Compound & Functional & Remark & Thermochemical onset at 0 K [eV] \\
\hline
the gas-phase dissociative electron attachment e⁻ + YHCl2 → YHCl + Cl⁻ & CCSD(T)//ωB97X-D3(BJ) & not checked against measurements & 1.87 \\
H⁻ formation from gaseous SnH2 by electron-induced ion-pair dissociation, leaving SnH⁺ & B2GP-PLYP-D3(BJ)//ωB97X-D3(BJ) & not checked against measurements & 9.25 \\
reaction CoCl(NH2)(g) + e⁻ → CoCl⁺(g) + NH2⁻(g) + e⁻ & CCSD(T)//ωB97X-D3(BJ) & not checked against measurements & 11.44 \\
EI fragmentation AlF2(NH2) + e⁻ → [NH2]⁺ + AlF2 + 2e⁻ (gas phase) & B2GP-PLYP-D3(BJ)//ωB97X-D3(BJ) & not checked against measurements & 15.65 \\